Computed values

At the r²SCAN level, Sr2Zn4Ga3Si (space group P-4m2) shows a permittivity at 633 nm (ε1) of -1.1 and a permittivity at 633 nm (ε2) of 13. At the r²SCAN level, La2CoAl4Ge2 (space group I4/mmm) shows a permittivity at 633 nm (ε1) of 6.4 and a permittivity at 633 nm (ε2) of 16. According to r²SCAN, HoCuPb (space group P6_3/mmc) has a permittivity at 633 nm (ε1) of -4.5 and a permittivity at 633 nm (ε2) of 18. At the r²SCAN level, ScAu8Zn4 (space group I4/mmm) shows a permittivity at 633 nm (ε1) of -16 and a permittivity at 633 nm (ε2) of 16.